Simulation summary

1. amorphous HfO2 with 6.7 OH per nm², reaction OH* + FC6H4NH2 → C6H5FN* + H2O, 1.19 nm² cell, gas at 10 Pa: transition-state theory on ωB97M-V//r2SCAN+rVV10 (remark: r2SCAN+rVV10 missed its lab check on sticking probabilities; a lower path may exist; one patch of a glass that a learned potential made) Arrhenius activation energy of the reaction from the adsorbed state (250 °C) 1.04 eV, log10 of the rate constant of the reaction from the adsorbed state in s⁻¹ (250 °C) 3.1, log10 of the reverse rate constant in s⁻¹ (250 °C) 12.7, log10 of the reaction probability per collision (250 °C) -5.8
2. B-doped InGaZnO4 (R3m, 25% of In sites substituted, 3.1×10²¹ cm⁻³), gallium and zinc occupying different crystal layers, neutral dopant superlattice, r2SCAN cell parameters of the undoped host, site symmetry m (Cs), SOC excluded: LAK on r2SCAN geometries (remark: not checked against measurements; the host is distorted throughout the cell) band velocity relative to the undoped band's (corrected for the array's band folding, conduction band, at the level that one electron per dopant would reach) 0.92, spectral weight kept by the unfolded band (conduction band, at the level that one electron per dopant would reach) 76 %, share of the band on B (conduction band, at the level that one electron per dopant would reach) 0.8 %, share of the band on the replaced atom before doping (conduction band, at the level that one electron per dopant would reach) 5.9 %
3. amorphous InGaZnO_x (In/Ga/Zn molar ratio 4/1/1), O atom (bonded to 3 In and 1 Zn at 1.94 to 2.28 Å), pristine structure from quench run 3: r2SCAN (remark: such values missed their lab check; a learned potential made the glass) quadrupole coupling C_Q of ¹⁷O 3.60 MHz, field-gradient asymmetry η 0.14
4. bare TiN(100) slab, (1-ethyl-1,4-cyclohexadiene)(ethylbenzene)ruthenium adsorbed on a full inhibitor layer of butanethiol (bound by BuSH → C4H9S* + ½ H2; 5.6 per nm²), 1.78 nm² slab cell, gas phase at 10 Pa: transition-state theory on rev-vdW-DF2//r2SCAN+rVV10 (remark: not checked against measurements; the reference layer relaxed to a lower form; with estimated vibrations) log10 of the equilibrium fractional coverage by the intact molecule, ignoring reactions (250 °C) -11.5
5. amorphous InGaZnO4 of low density (5.53 g/cm³), Ga atom (neighbours O at 1.83, 1.93, 2.10 and 2.13 Å; H at 1.63 Å; nearest metal Zn at 2.79 Å; 1.63 Å from the defect) at an O vacancy holding two H (charge 0; as two H on metals; the missing O was bonded to 2 In, 1 Ga and 1 Zn; nearest metals Ga at 1.7 Å, Zn at 2.1 Å, In at 2.5 Å, In at 2.8 Å and Ga at 2.9 Å): LAK ΔSCF on r2SCAN geometries (remark: not checked against measurements; a learned potential made the glass) core-level Ga 2p binding-energy shift (relative to its element's mean in the defect-free film) -0.16 eV
6. NiAl in Pm-3m, randomly placed interstitial H atoms, 11.8 per 100 lattice sites: LDA on PBEsol geometries density of states at the Fermi level 0.31 states/(eV atom)
7. a free-standing (001) film of 6 cation layers cut from tetragonal (P42/nmc) Hf0.5Zr0.5O2, indexed on a 3.6 × 3.6 × 5.2 Å cell, Hf and Zr in alternate planes, in-plane lattice relaxed, with areas as cut, bare: one-shot HSE06 on r2SCAN+rVV10 orbitals and geometries (remark: not checked against measurements) energy of the crystal that it was cut from relative to the bulk monoclinic (P21/c) phase 125.5 meV per cation
8. C2H4_ad → 2 CH2_ad on Ru(10-15): harmonic transition-state theory on rev-vdW-DF2 (remark: this method missed its lab check on barriers) log10 of the forward rate constant in s⁻¹ (200 °C) 2.4, log10 of the forward rate constant in s⁻¹ (300 °C) 4.4, log10 of the forward rate constant in s⁻¹ (400 °C) 5.8, log10 of the backward rate constant in s⁻¹ (300 °C, per site at unit coverages) 4.1, log10 of the reaction probability per collision from the gas (300 °C) 0.0